First-principles data

HfO₄Zr [Pc], vacancy-scandium pair (VO–ScHf), O site, CN = 2 Hf + 2 Zr, ⟨d⟩ = 2.19 Å, M = 0 μB (q = -1) and 1 μB (q = -2)
functional: DFT-HSE06
remark: the pair isn't bound at some charges; such barriers missed their lab check, and real ones can be far lower
classical electron capture barrier at charge -1 from the configuration coordinate diagram: 0.07 eV

beta-Ga2O3 [C2/m], Ca on Ga's site next to a vacancy of Ga, on the Ga site with 4 O neighbours at a mean 1.84 Å and the Ga site with 4 O neighbours at a mean 1.84 Å, net spin 4 μB at charge +2 and 3 μB at charge +1, in a metastable form at charge +1
functional: DFT-HSE06
remark: it has rearranged away from the named sites; one charge is never the lowest (negative U); the same atoms are lower as another defect; the spin is unsure; the carrier changes its orbital on the way; the host also self-traps holes; from an extrapolated curve; such barriers missed their lab check, and real ones can be far lower
classical activation energy for hole capture at charge +1, from the CC diagram: 0.05 eV
hole capture barrier from Marcus theory (initial charge state +1): 0.05 eV